- BaHBrCl [Pm, monoclinic]: SevenNet-l3i5 (machine-learned potential) V/N 28.1 Å³ per atom
- Si6GeCSn4 [C2], +2.4% biaxial strain in the (001) plane: GGA-PBEsol V/N 23.0 Å³ per atom